HSE12s predicts that a freestanding sheet of NbSe₂IBr (P1̄) (2 layers) (remark: doubtful) has a hole conductivity effective mass (directional harmonic mean) of 1.451 mₑ.